Simulation summary

HfZr5N6 (Cm), -2.4% biaxial strain in the (001) plane; PBE; density of states within about 0.4 eV of the Fermi level 0.244 states/eV per atom
InB5As6 (Amm2, No. 38); rev-vdW-DF2; density of states within about 0.4 eV of the Fermi level 0.092 states/eV per atom
rock-salt hafnium mononitride (Fm-3m, No. 225); PBE (remark: doubtful); density of states within about 0.4 eV of the Fermi level 0.300 states/eV per atom
HfZrTi2Se8 (Amm2, No. 38); PBE (remark: doubtful); density of states within about 0.4 eV of the Fermi level 0.322 states/eV per atom